Within rSCAN, BaNbP2O8 in P-3m1 (remark: doubtful: it includes the strain energy of another functional's geometry) is found to have an energy of formation of -2.8 eV/atom. Within optB86b-vdW, Ag4Bi in C2/m (remark: doubtful: it includes the strain energy of another functional's geometry) is found to have an energy of formation of 0.1 eV/atom. Within MACE-MPA-0 (machine-learned potential), Ti2IrAl3 in Cmmm is found to have an energy of formation of -0.6 eV/atom. Be2STe in Pmc21 was studied in MACE-MPA-0 (machine-learned potential), where its energy of formation equals -0.6 eV/atom. Within r²SCAN+rVV10, MnAu5Ag2 in I4/mmm is found to have an energy of formation of -0.2 eV/atom. Lu6UO12 in R-3 was studied in PBEsol, where its energy of formation equals -3.6 eV/atom. InGa2Al4P7 in Imm2 was studied in MS-B86bl (remark: doubtful: it includes the strain energy of another functional's geometry), where its energy of formation equals -0.5 eV/atom. Within PBEsol, Pd3Ni2AgIn2 in R3m is found to have an energy of formation of -0.2 eV/atom. Mg3Cd4Se7 in R3m was studied in HSE06, where its energy of formation equals -1.0 eV/atom. Zr2NbWN4 in C2/m was studied in PBEsol, where its energy of formation equals -1.3 eV/atom. Within r2SCAN, Pb2Ti2O5 in P4/mmm is found to have an energy of formation of -2.2 eV/atom. CoVO4 in P2/c was studied in r2SCAN, where its energy of formation equals -2.0 eV/atom. HgPbZn2S3Se in Cm was studied in PET-OMat-S (machine-learned potential), where its energy of formation equals -0.5 eV/atom. Within mBEEF, Pd6Ag2B in Fm-3m is found to have an energy of formation of -0.2 eV/atom. Hf2SnSe6 in R-3 was studied in LDA (remark: doubtful: it includes the strain energy of another functional's geometry), where its energy of formation equals -1.0 eV/atom. Within PET-OMat-S (machine-learned potential), Au2GaAsSe4 in I-4 is found to have an energy of formation of -0.1 eV/atom. Within LDA, Hg4PbSe4Te in Imm2 (remark: doubtful: it includes the strain energy of another functional's geometry) is found to have an energy of formation of -0.1 eV/atom. Ga4NP2Sb in Pmm2 was studied in PET-MAD-S 1.6 (machine-learned potential), where its energy of formation equals -0.2 eV/atom. Mg2Zr2AgPdIn2 in P-4m2 was studied in r2SCAN, where its energy of formation equals -0.3 eV/atom. Rb3RhO4 in I4/mmm was studied in MACE-MPA-0 (machine-learned potential), where its energy of formation equals -1.2 eV/atom. Li2ReSe3 in R-3c was studied in N12, where its energy of formation equals -0.4 eV/atom. Co3Pd2Si5 in C2/m was studied in MACE-MPA-0 (machine-learned potential), where its energy of formation equals -0.4 eV/atom. Hf3Zr2TiCu6 in Cmm2 was studied in PET-MAD-S 1.6 (machine-learned potential), where its energy of formation equals -0.1 eV/atom. CdAsP in I212121 was studied in PBEsol+D3 (remark: doubtful: it includes the strain energy of another functional's geometry), where its energy of formation equals -0.1 eV/atom. Fe2AgIn3 in P4/mmm was studied in PBEsol, where its energy of formation equals 0.2 eV/atom. Within PET-OMat-S (machine-learned potential), Mn5Pt in C2/m is found to have an energy of formation of -0.1 eV/atom. Within r2SCAN, Sc4Pd5In in P4/mmm is found to have an energy of formation of -0.9 eV/atom. Within r2SCAN, Cs3RbK2BiAs in P3m1 is found to have an energy of formation of -0.5 eV/atom. Cd3MgS2Se2 in R-3m was studied in r2SCAN (remark: doubtful: it includes the strain energy of another functional's geometry), where its energy of formation equals -0.9 eV/atom. Mg2WO5 in Cmcm was studied in PBEsol, where its energy of formation equals -2.5 eV/atom. Within HSE06, Ag3Cu3Sn2 in Pmmm is found to have an energy of formation of 0.0 eV/atom. Within r2SCAN, ZrPt2Se6 in C2/m (remark: doubtful: it includes the strain energy of another functional's geometry) is found to have an energy of formation of -0.8 eV/atom.